AlN, Ca at the Al position paired with Zn at the Al position, charge 0, spin 1, about C1 symmetry, nucleus: Al with 4 N at 1.86 to 1.90 Å, 1.9 Å from the atom with the most spin, the higher in isotropic coupling's size of 2 such
functional: PBEsol on HSE06 geometries
remark: the isotropic part lacks core polarization
isotropic ²⁷Al hyperfine coupling a: -8.86 MHz
axial ²⁷Al hyperfine coupling b (A∥ = a + 2b): 0.22 MHz

theta-Al₂O₃, F at the O position paired with N at the O position, charge +1, spin 1/2, on the O site with 3 Al at a mean 1.83 Å and the O site with 3 Al at a mean 1.79 Å, about C1 symmetry, nucleus: Al with 4 O at 1.86 to 1.99 Å and 1 N at 1.88 Å, 1.88 Å from the atom with the most spin
functional: r2SCAN on HSE06 geometries
remark: the isotropic part lacks core polarization
isotropic ²⁷Al hyperfine coupling a: -35.1 MHz
axial ²⁷Al hyperfine coupling b (A∥ = a + 2b): -0.55 MHz